Computed values

r2SCAN+rVV10 gives MoTe4V (P-6m2, #187) an energy above hull of 70 meV/atom, a cohesive energy of 3.85 eV/atom, a density of 7.02 g/cm³ and a formation energy with spin-orbit coupling of -0.350 eV/atom.
r2SCAN+U predicts that H2Mn3O6 (C2/m, #12) has an energy above hull of 10 meV/atom and a density of 4.43 g/cm³.
r2SCAN shifted to the HSE06 gap predicts that Ge2Ta2O7 (Cmc21) has a refractive index at 589 nm (along a) of 2.31, a refractive index at 589 nm (along b) of 2.35 and a refractive index at 589 nm (along c) of 2.32.
r2SCAN meta-GGA gives PdPt5Rh4 (P4/mmm, #123) a mean interband ε2 from 800 to 2500 nm of 80.
r2SCAN meta-GGA predicts that ErFO3Se (P2_1/c, #14) has a shear modulus of 49.7 GPa, a Young's modulus of 122 GPa, a Poisson ratio of 0.23, a density of 6.62 g/cm³, a hydrostatic bulk modulus of 71.0 GPa and a universal anisotropy index of 0.64.
r2SCAN meta-GGA predicts that CuLaSi (P-6m2, #187) has a field gradient Vzz (La) of -9.11 ×10²¹ V/m², a field gradient's asymmetry (La) of 0.00, a quadrupole coupling size (La) of 45.4 MHz, a highest NQR line (La) of 9.72 MHz, a field gradient Vzz (Cu) of 9.83 ×10²¹ V/m² and a field gradient's asymmetry (Cu) of 0.00.
r2SCAN+rVV10 predicts that C14H14INO (P2_1, #4) has a volume of 10.0 Å³/atom.
r2SCAN meta-GGA predicts that AgCs2F6Mg (P4/mmm, #123) has a mean Bader charge (Cs) of 0.91 e, a mean Bader charge (Ag) of 1.26 e, a mean Bader charge (Mg) of 1.80 e and a mean Bader charge (F) of -0.81 e.
r2SCAN meta-GGA predicts that Cu2PdY3 (Cmmm, #65) has a states at the Fermi level per eV per atom of its element (Y 4d) of 0.79, a states at the Fermi level per eV per atom of its element (Pd 4d) of 0.19 and a states at the Fermi level per eV per atom of its element (Cu 3d) of 0.11.
r2SCAN+U gives F6InMoTl2 (Pmmn, #59) a mean electron mass of 0.75 m_e.
r2SCAN meta-GGA gives Ga2HfIr3 (P4/mmm, #123) an absorption of a small sphere in water (400 to 700 nm) of 13 μm²/μm³ and an absorption of a small sphere in water (700 to 1350 nm) of 8.4 μm²/μm³.
r2SCAN meta-GGA predicts that Fe2PaSc2 (Immm, #71) has a states at the Fermi level of 0.56 per eV per atom.
r2SCAN meta-GGA predicts that Sr8Ag (I4/mmm) has a mean Bader basin volume (Sr) of 46.8 Å³ and a mean Bader basin volume (Ag) of 64.9 Å³.
HSE06 hybrid DFT gives TbTe6Tl3Y2 (C2/m, #12) (remark: 4f levels left out) a calculated least direct gap of 1.66 eV, a calculated band gap with spin-orbit coupling of 0.87 eV and a calculated least direct gap with spin-orbit coupling of 1.43 eV.
r2SCAN meta-GGA predicts that Mg3Rh4Zr (P4/mmm, #123) has a bulk modulus of 142 GPa.
r2SCAN meta-GGA gives AmB2H8 (Fdd2, #43) a site moments (Am) of 6.14 μB.